Calculated properties

Compound; Symmetry; System; Functional; Remark; Surface formation energy [J/m^2]; expt.
GaTaO4; I41/amd; (110) surface, 4.5 Å film; r²SCAN+D3(BJ)+SOC; doubtful: it includes the strain energy of another functional's geometry; 1.21; -
titanium niobium aluminum carbide TiNbAlC; P-3m1; (11-20) face, 7.7 Å slab; PBEsol; -; 2.79; -
magnesium cadmium telluride MgCd2Te3; P3m1; (11-20) face, 7.0 Å slab; MACE-MPA-0 (machine-learned potential); -; 0.22; -
4H-zinc selenide(10-10) surface; P63mc; 10.4 Å slab; PET-OMat-S (machine-learned potential); -; 0.38; ZnSe (F-43m): surface energy 0.6 J/m² ((110) face, fracture energy, fracture experiments)
tellurium(001) surface; Pm-3m; 9.6 Å slab; PBE; -; 0.14; -
Co-Ni-Al compound CoNiAl2; P21; (100) face, 9.1 Å slab; MACE-MPA-0 (machine-learned potential); -; 1.92; -
calcium cadmium arsenide CaCd2As2; P-3m1; (11-20) face, 6.7 Å slab; PBE+D3; doubtful: it includes the strain energy of another functional's geometry; 0.88; -
IrCoGeSi(100) surface; P21; 9.3 Å slab; PBEsol; doubtful: it includes the strain energy of another functional's geometry; 1.89; -
Fe-Co-Ni compound Fe5Co4Ni; P4/mmm; (110) face, 4.0 Å slab; PBEsol; -; 2.48; -
211 MAX phase Zr2AlC(11-20) surface; -; 4.9 Å slab; LDA; -; 2.32; -
silver(001) surface; -; 8.0 Å slab; SCC-DFTB (tight binding); -; 1.20; Ag (Fm-3m): mean surface energy 1.13 J/m²
WNbO4; Cmmm; (010) surface, 10.6 Å film; PBE; doubtful: it includes the strain energy of another functional's geometry; 1.15; -